Simulation summary

trigonal GeSiCSn (space group P3m1, no. 156), pressurized to 1 GPa by r2SCAN+rVV10 -> density of states within about 0.2 eV of the Fermi level 0.167 states/eV per atom
hexagonal NbWTe₄ (space group P-6m2, no. 187), uniaxial strain ε = -3% along [11-20] by rev-vdW-DF2 -> density of states within about 0.2 eV of the Fermi level 0.613 states/eV per atom, energy relative to the unstrained cell 6.669 meV/atom, uniaxial stress, positive in tension -2.547 GPa
hexagonal AlCu (space group P-6m2, no. 187), +0.8% biaxial strain parallel to (0001) by vdW-DF2 -> density of states within about 0.2 eV of the Fermi level 0.284 states/eV per atom, energy relative to the unstrained cell 0.682 meV/atom, mean in-plane stress, positive in tension 0.815 GPa
monoclinic BiMnTe₃ (space group C2/m, no. 12) by r2SCAN+rVV10 -> density of states within about 0.2 eV of the Fermi level 0.190 states/eV per atom, largest spin moment on one atom 3.490 μB